Formula & System & Method & Remark & Result \\
\hline
a-InGaZnO (In:Ga:Zn = 5:1:3) & Zn atom (bonded to 4 O; to 5 O without the defect; 2.73 Å from the defect) at interstitial H (charge -1; as H on metal; nearest metals In at 1.8 Å, In at 2.3 Å, In at 2.4 Å, Zn at 2.7 Å and In at 3.4 Å) & HSE06 on r²SCAN geometries & such values missed their lab check; a learned potential made the glass; usually not the lowest form at this charge; includes a lasting rearrangement of the glass & quadrupole coupling C_Q of ⁶⁷Zn 27.4 MHz \\
InGaZnO$_4$ (amorphous) & Zn atom (bonded to 4 O; 3.38 Å from the defect) at interstitial H (charge -1; as H on metal; nearest metals In at 1.9 Å, Zn at 2.1 Å, Ga at 2.1 Å, Zn at 2.3 Å and In at 3.1 Å) & r2SCAN & such values missed their lab check; a learned potential made the glass; usually not the lowest form at this charge & quadrupole coupling C_Q of ⁶⁷Zn 13.5 MHz; field-gradient asymmetry η 0.51 \\
amorphous In-Zn-O with In:Zn = 1:3 & Zn atom (bonded to 4 O; 3.26 Å from the defect) at an O vacancy (charge 0; the missing O was bonded to 4 Zn; nearest metals Zn at 1.5 Å, Zn at 1.9 Å, Zn at 2.2 Å, Zn at 2.3 Å and Zn at 3.3 Å) & LAK on r²SCAN geometries & such values missed their lab check; a learned potential made the glass; includes a lasting rearrangement of the glass & quadrupole coupling C_Q of ⁶⁷Zn 13.2 MHz \\
amorphous In-Ga-Zn oxide (In:Ga:Zn = 2:1:1) & Zn atom (bonded to 5 O at 1.96 to 2.31 Å), defect-free, quenched sample 7 & HSE06 on r²SCAN geometries & such values missed their lab check; a learned potential made the glass & quadrupole coupling C_Q of ⁶⁷Zn -21.9 MHz \\